Within DFT-PBEsol, Ti3Ta2NbGe4 in Amm2 is found to have a V/N of 16 Å³/atom.
ordered Ga0.2In0.6Al0.2N in R3m was studied in r2SCAN+D3(BJ)-ATM, where its CBM effective mass equals 0.08 m_e.
Sn3S in Pmm2 was studied in DFT-r2SCAN, where its a equals 4.238 Å, its b-axis lattice constant equals 5.863 Å, its unit cell dimension c equals 4.357 Å, its D_calc equals 5.955 g/cm^3 and its ⟨dNN⟩ equals 2.805 Å.
MgIn2GeN4 in Pmm2 was studied in DFT-PBEsol, where its V/N equals 13 Å³/atom.